{"formula": "second TS of F⁻-induced Al–O bond scission in aqueous AlF₂(H₂O)-OAl(OH)₂(H₂O) (a molecular model of Al₂O₃)", "case": "3 further explicit waters, etchant at 1 mol/L, a path on which the metal first binds the new group; at this point: Al-O breaks", "xc": "ωB97M-V/SMD//B3LYP-D4", "WBI of the Al–O bond to the leaving group": 0.08, "central Al atomic charge (IAO) [e]": 1.56, "intrinsic atomic orbital (IAO) charge of the departing oxygen [e]": -0.92}
{"formula": "first transition state in the aqueous cleavage of the Al-O bond of [Al(OH)3-OSi(OH)3]⁻ (a cluster model of a silicate of Al) by H2O2 (keeping its O-O bond)", "case": "3 further explicit waters, etchant at 1 mol/L, a path on which the metal first binds the new group; at this point: Al-O forms and 3 H transfers", "xc": "ωB97M-V/SMD//B3LYP-D4", "WBI of the Al–O bond to the leaving group": 0.47, "central Al atomic charge (IAO) [e]": 1.41, "intrinsic atomic orbital (IAO) charge of the departing oxygen [e]": -1.07, "Wiberg index of the developing Al···O bond": 0.35}
{"formula": "first intermediate in the aqueous cleavage of the Al-O bond of Al(OH)2(H2O)-OSi(OH)3 (a cluster model of a silicate of Al) by acetic acid", "case": "3 further explicit waters, etchant at 1 mol/L, a path on which the metal first binds the new group; at this point: with the bond whole and a new group other than water on the metal", "xc": "ωB97M-V/SMD//B3LYP-D4", "WBI of the Al–O bond to the leaving group": 0.56, "central Al atomic charge (IAO) [e]": 1.49, "intrinsic atomic orbital (IAO) charge of the departing oxygen [e]": -1.07}
{"formula": "intermediate (IM) on the aqueous-phase pathway for Al–O bond breaking by H₂SO₄ in the Al(OH)₂(H₂O)-OAl(OH)₂(H₂O) cluster model of Al₂O₃", "case": "3 further explicit waters, etchant at 1 mol/L, its parts already together, a path on which the metal first binds the new group; at this point: with the bond whole and a new group other than water on the metal", "xc": "ωB97M-V/SMD//B3LYP-D4", "WBI of the Al–O bond to the leaving group": 0.42, "central Al atomic charge (IAO) [e]": 1.47, "intrinsic atomic orbital (IAO) charge of the departing oxygen [e]": -0.91}
{"formula": "the third transition state in the aqueous cleavage of the Al-O bond of AlF2(H2O)-OAl(OH)2(H2O) (a cluster model of Al2O3) by HF2⁻", "case": "3 further explicit waters, etchant at 1 mol/L, a path on which the metal first binds the new group; at this point: Al-O breaks", "xc": "ωB97M-V/SMD//B3LYP-D4", "WBI of the Al–O bond to the leaving group": 0.09, "central Al atomic charge (IAO) [e]": 1.56, "intrinsic atomic orbital (IAO) charge of the departing oxygen [e]": -0.96}
{"formula": "first intermediate in the aqueous cleavage of the Al-O bond of Al(OH)2(H2O)-OSi(OH)3 (a cluster model of a silicate of Al) by H2O2 (keeping its O-O bond)", "case": "3 further explicit waters, etchant at 1 mol/L, a path on which the metal first binds the new group; at this point: with the bond whole and a new group other than water on the metal", "xc": "ωB97M-V/SMD//B3LYP-D4", "WBI of the Al–O bond to the leaving group": 0.55, "central Al atomic charge (IAO) [e]": 1.49, "intrinsic atomic orbital (IAO) charge of the departing oxygen [e]": -1.07}
{"formula": "first transition state in the aqueous cleavage of the Al-O bond of Al(OH)F(H2O)-OAl(OH)2(H2O) (a cluster model of Al2O3) by H2O2 (keeping its O-O bond)", "case": "3 further explicit waters, etchant at 1 mol/L, a path on which the metal first binds the new group; at this point: Al-O forms", "xc": "ωB97M-V/SMD//B3LYP-D4", "WBI of the Al–O bond to the leaving group": 0.39, "central Al atomic charge (IAO) [e]": 1.51, "intrinsic atomic orbital (IAO) charge of the departing oxygen [e]": -0.89, "Wiberg index of the developing Al···O bond": 0.14}
{"formula": "transition state 3 of the Al(OH)F(H₂O)-OAl(OH)₂(H₂O) + HF₂⁻ reaction in water (Al–O scission pathway, cluster model of Al₂O₃)", "case": "3 further explicit waters, etchant at 1 mol/L, a path on which the metal first binds the new group; at this point: Al-O breaks", "xc": "ωB97M-V/SMD//B3LYP-D4", "WBI of the Al–O bond to the leaving group": 0.08, "central Al atomic charge (IAO) [e]": 1.55, "intrinsic atomic orbital (IAO) charge of the departing oxygen [e]": -0.92}
{"formula": "third transition state in the aqueous cleavage of the Al-O bond of Al(OH)2(H2O)-OSi(OH)3 (a cluster model of a silicate of Al) by H2PO4⁻", "case": "3 further explicit waters, etchant at 1 mol/L, a path on which the metal first binds the new group; at this point: Al-O breaks", "xc": "ωB97M-V/SMD//B3LYP-D4", "WBI of the Al–O bond to the leaving group": 0.14, "central Al atomic charge (IAO) [e]": 1.51, "intrinsic atomic orbital (IAO) charge of the departing oxygen [e]": -0.89}
{"formula": "transition state in the aqueous cleavage of the Al-O bond of Al(OH)2(H2O)-OAl(OH)2(H2O) (a cluster model of Al2O3) by water", "case": "3 further explicit waters, in pure water, hydrolysis; at this point: Al-O breaks", "xc": "ωB97M-V/SMD//B3LYP-D4", "WBI of the Al–O bond to the leaving group": 0.12, "central Al atomic charge (IAO) [e]": 1.55, "intrinsic atomic orbital (IAO) charge of the departing oxygen [e]": -0.95}
{"formula": "second transition state in the aqueous cleavage of the Al-O bond of [Al(OH)3-OSi(OH)3]⁻ (a cluster model of a silicate of Al) by HCl", "case": "3 further explicit waters, etchant at 1 mol/L, its parts already together, a path on which the metal first binds the new group; at this point: Al-O breaks", "xc": "ωB97M-V/SMD//B3LYP-D4", "WBI of the Al–O bond to the leaving group": 0.13, "central Al atomic charge (IAO) [e]": 1.36, "intrinsic atomic orbital (IAO) charge of the departing oxygen [e]": -0.89}
{"formula": "second intermediate in the aqueous cleavage of the Al-O bond of Al(OH)2(H2O)-OSi(OH)3 (a cluster model of a silicate of Al) by H2O2 (keeping its O-O bond)", "case": "3 further explicit waters, etchant at 1 mol/L, a path on which the metal first binds the new group; at this point: with the bond whole and a new group other than water on the metal", "xc": "ωB97M-V/SMD//B3LYP-D4", "WBI of the Al–O bond to the leaving group": 0.55, "central Al atomic charge (IAO) [e]": 1.48, "intrinsic atomic orbital (IAO) charge of the departing oxygen [e]": -1.06}
{"formula": "the third transition state in the aqueous cleavage of the Al-O bond of Al(OH)2(H2O)-OSi(OH)3 (a cluster model of a silicate of Al) by NH3", "case": "3 further explicit waters, etchant at 1 mol/L, a path on which the metal first binds the new group; at this point: Al-O breaks", "xc": "ωB97M-V/SMD//B3LYP-D4", "WBI of the Al–O bond to the leaving group": 0.10, "central Al atomic charge (IAO) [e]": 1.53, "intrinsic atomic orbital (IAO) charge of the departing oxygen [e]": -0.90}
{"formula": "second transition state of Al-O bond breaking during aqueous etching of Al₂O₃ with H₃PO₄ (modeled by the AlF₂(H₂O)-OAl(OH)₂(H₂O) cluster)", "case": "3 further explicit waters, etchant at 1 mol/L, a path on which the metal first binds the new group; at this point: Al-O breaks", "xc": "ωB97M-V/SMD//B3LYP-D4", "WBI of the Al–O bond to the leaving group": 0.14, "central Al atomic charge (IAO) [e]": 1.62, "intrinsic atomic orbital (IAO) charge of the departing oxygen [e]": -0.91}
{"formula": "second transition state of Al-O bond breaking during aqueous etching of Al₂O₃ with HCl (modeled by the AlF₂(H₂O)-OAl(OH)₂(H₂O) cluster)", "case": "3 further explicit waters, etchant at 1 mol/L, its parts already together, a path on which the metal first binds the new group; at this point: Al-O breaks", "xc": "ωB97M-V/SMD//B3LYP-D4", "WBI of the Al–O bond to the leaving group": 0.09, "central Al atomic charge (IAO) [e]": 1.40, "intrinsic atomic orbital (IAO) charge of the departing oxygen [e]": -0.90}
{"formula": "first transition state in the aqueous cleavage of the Al-O bond of Al(OH)2(H2O)-OAl(OH)2(H2O) (a cluster model of Al2O3) by acetic acid", "case": "3 further explicit waters, etchant at 1 mol/L, a path on which the metal first binds the new group; at this point: Al-O forms and H transfer", "xc": "ωB97M-V/SMD//B3LYP-D4", "WBI of the Al–O bond to the leaving group": 0.58, "central Al atomic charge (IAO) [e]": 1.49, "intrinsic atomic orbital (IAO) charge of the departing oxygen [e]": -1.08, "Wiberg index of the developing Al···O bond": 0.16}
{"formula": "first transition state in the aqueous cleavage of the Al-O bond of Al(OH)2(H2O)-OSi(OH)3 (a cluster model of a silicate of Al) by HO2⁻ (keeping its O-O bond)", "case": "3 further explicit waters, etchant at 1 mol/L, a path on which the metal first binds the new group; at this point: Al-O forms and 2 H transfers", "xc": "ωB97M-V/SMD//B3LYP-D4", "WBI of the Al–O bond to the leaving group": 0.52, "central Al atomic charge (IAO) [e]": 1.47, "intrinsic atomic orbital (IAO) charge of the departing oxygen [e]": -1.06, "Wiberg index of the developing Al···O bond": 0.26}
{"formula": "TS1 for Al–O cleavage by H₃PO₄ in the Al₂O₃ cluster model Al(OH)₂(H₂O)-OAl(OH)₂(H₂O) in aqueous solution", "case": "3 further explicit waters, etchant at 1 mol/L, a path on which the metal first binds the new group; at this point: Al-O forms", "xc": "ωB97M-V/SMD//B3LYP-D4", "WBI of the Al–O bond to the leaving group": 0.48, "central Al atomic charge (IAO) [e]": 1.57, "intrinsic atomic orbital (IAO) charge of the departing oxygen [e]": -0.92, "Wiberg index of the developing Al···O bond": 0.11}
{"formula": "third transition state in the aqueous cleavage of the Al-O bond of Al(OH)2(H2O)-OSi(OH)3 (a cluster model of a silicate of Al) by oxalic acid", "case": "3 further explicit waters, etchant at 1 mol/L, a path on which the metal first binds the new group; at this point: H transfer", "xc": "ωB97M-V/SMD//B3LYP-D4", "WBI of the Al–O bond to the leaving group": 0.40, "central Al atomic charge (IAO) [e]": 1.44, "intrinsic atomic orbital (IAO) charge of the departing oxygen [e]": -0.97}
{"formula": "third transition state in the aqueous cleavage of the Al-O bond of Al(OH)2(H2O)-OSi(OH)3 (a cluster model of a silicate of Al) by two HF", "case": "3 further explicit waters, etchant at 1 mol/L, its parts already together, a path on which the metal first binds the new group; at this point: 2 H transfers", "xc": "ωB97M-V/SMD//B3LYP-D4", "WBI of the Al–O bond to the leaving group": 0.35, "central Al atomic charge (IAO) [e]": 1.49, "intrinsic atomic orbital (IAO) charge of the departing oxygen [e]": -0.95}
{"formula": "the intermediate in the aqueous cleavage of the Al-O bond of Al(OH)F(H2O)-OAl(OH)2(H2O) (a cluster model of Al2O3) by HF", "case": "3 further explicit waters, etchant at 1 mol/L, a path on which the metal first binds the new group; at this point: with the bond whole and a new group other than water on the metal", "xc": "ωB97M-V/SMD//B3LYP-D4", "WBI of the Al–O bond to the leaving group": 0.36, "central Al atomic charge (IAO) [e]": 1.52, "intrinsic atomic orbital (IAO) charge of the departing oxygen [e]": -0.89}
{"formula": "third transition state in the aqueous cleavage of the Al-O bond of Al(OH)2(H2O)-OAl(OH)2(H2O) (a cluster model of Al2O3) by H2O2 (keeping its O-O bond)", "case": "3 further explicit waters, etchant at 1 mol/L, a path on which the metal first binds the new group; at this point: Al-O breaks", "xc": "ωB97M-V/SMD//B3LYP-D4", "WBI of the Al–O bond to the leaving group": 0.13, "central Al atomic charge (IAO) [e]": 1.51, "intrinsic atomic orbital (IAO) charge of the departing oxygen [e]": -0.89}
{"formula": "first intermediate in the aqueous cleavage of the Al-O bond of Al(OH)2(H2O)-OSi(OH)3 (a cluster model of a silicate of Al) by HF with H3O⁺", "case": "3 further explicit waters, etchant at 1 mol/L, its parts already together, a path on which the metal first binds the new group; at this point: with the bond whole and a new group other than water on the metal", "xc": "ωB97M-V/SMD//B3LYP-D4", "WBI of the Al–O bond to the leaving group": 0.49, "central Al atomic charge (IAO) [e]": 1.50, "intrinsic atomic orbital (IAO) charge of the departing oxygen [e]": -1.08, "Wiberg bond index of the newly formed Al–F bond": 0.48}
{"formula": "the second intermediate in the aqueous cleavage of the Al-O bond of Al(OH)2(H2O)-OSi(OH)3 (a cluster model of a silicate of Al) by oxalic acid", "case": "3 further explicit waters, etchant at 1 mol/L, a path on which the metal first binds the new group; at this point: with the bond whole and a new group other than water on the metal", "xc": "ωB97M-V/SMD//B3LYP-D4", "WBI of the Al–O bond to the leaving group": 0.51, "central Al atomic charge (IAO) [e]": 1.45, "intrinsic atomic orbital (IAO) charge of the departing oxygen [e]": -1.07}
{"formula": "first intermediate in the aqueous cleavage of the Al-O bond of Al(OH)2(H2O)-OSi(OH)3 (a cluster model of a silicate of Al) by H2PO4⁻", "case": "3 further explicit waters, etchant at 1 mol/L, a path on which the metal first binds the new group; at this point: with the bond whole and a new group other than water on the metal", "xc": "ωB97M-V/SMD//B3LYP-D4", "WBI of the Al–O bond to the leaving group": 0.58, "central Al atomic charge (IAO) [e]": 1.52, "intrinsic atomic orbital (IAO) charge of the departing oxygen [e]": -1.07}